Calculations on the (001) surface of VPd5S (P4/mmm) with DFT-r2SCAN yield a WF of 5.4 eV.

With DFT-PBEsol, we obtain for Mn₂B₅(101̄0) (P6₃/mmc) (non-spin-polarized) a WF of 4.8 eV.

With DFT-r2SCAN, we obtain for PdPt₉(0001) (P6̄m2) a surface energy of 1.6 J/m².

With r2SCAN+U, we obtain for Li₂FeCrO₄ (I4̄m2) an atomic volume of 9 Å³ per atom.

Calculations on Ca₅Bi₆NiO₁₂Cl₆ (Amm2) with r2SCAN+rVV10 yield a shear modulus of 17 GPa and a Young's modulus of 47 GPa.

With r2SCAN+rVV10, we obtain for magnesium scandium sulfide (C2/m) (non-spin-polarized) a ρ of 2.83 g/cc and an E_coh per atom of 5.28 eV/atom.

With r2SCAN+rVV10, we obtain for YTaF₈ (P2₁/c) a theoretical lowest direct bandgap of 5.91 eV.

With DFT-r2SCAN, we obtain for BaAgNiMn₃F₁₁ (R3c) a magnetic moment per atom of 0.0 μ_B/atom.

With BEEF-vdW, we obtain for CaIrGe₂ (Cmcm) a ρ of 7.95 g/cc, a decomposition energy ΔEd (compound minus competing phases) of 36 meV/atom and a total DOS at the Fermi energy of 0.47 per eV per atom.

With DFT-PBEsol, we obtain for HfAlC (P3) a magnetic moment per atom of 0.0 μ_B/atom.

Calculations on Mn3(P2S6)S (P3m1) with DFT-HSE06 yield a theoretical lowest direct bandgap of 1.63 eV.

With r2SCAN+rVV10, we obtain for Co₃Ag₃Sb₄ (Pm) a formation energy per atom of 0.0 eV/atom.

Calculations on Cr₃Mn₂ (P4̄2₁m) with r2SCAN+rVV10 yield a formation energy per atom of 0.1 eV/atom.

Calculations on VNi6Si (P4/mmm) with the RPA on formation and cohesion (on r2SCAN's orbitals) yield an energy of formation from the elements within the RPA of -0.27 eV/atom.

With DFT-r2SCAN, we obtain for CaB2TeO6 (P21/c) a formation energy per atom of -2.3 eV/atom.

Calculations on SrV₃Si₂ (P2/m) with DFT-r2SCAN yield a ρ of 4.50 g/cc, a decomposition energy ΔEd (compound minus competing phases) of 99 meV/atom, an E_coh per atom of 4.65 eV/atom and a total DOS at the Fermi energy of 0.67 per eV per atom.

Calculations on GeIrF₈ (P1̄) with r2SCAN+rVV10 yield a ρ of 5.84 g/cc, a decomposition energy ΔEd (compound minus competing phases) of 31 meV/atom and an E_coh per atom of 3.93 eV/atom.

Calculations on Sr₂Ga₂Si₃O₉ (R3) with DFT-r2SCAN yield a theoretical Eg of 2.8 eV.

In the lab, Bi2Se3 (hexagonal, R-3m) shows a density of 7.5 g/cm³ (298 K). Calculations on bismuth(III) selenide (Fd3̄m) with r2SCAN+D4 yield a ρ of 5.73 g/cc and a decomposition energy ΔEd (compound minus competing phases) of 279 meV/atom.

With r2SCAN+rVV10, we obtain for Lu₂SnO₄ (C2/c) a magnetic moment per atom of 0.0 μ_B/atom.

With r2SCAN+rVV10, we obtain for VCu₂Bi (Pmm2) a ρ of 9.46 g/cc, a decomposition energy ΔEd (compound minus competing phases) of 35 meV/atom, an E_coh per atom of 3.92 eV/atom and a total DOS at the Fermi energy of 0.38 per eV per atom.

Calculations on Y₂ZnRuO₆ (P2₁/m) with DFT-HSE06 yield a theoretical lowest direct bandgap of 1.69 eV and a ρ of 5.98 g/cc.

With DFT-r2SCAN, we obtain for BaIn₂O₄ (Fd3̄m) a magnetic moment per atom of 0.0 μ_B/atom.

Calculations on ZnAl2SnAs4 (I-42m) with DFT-HSE06 yield a theoretical Eg of 1.6 eV.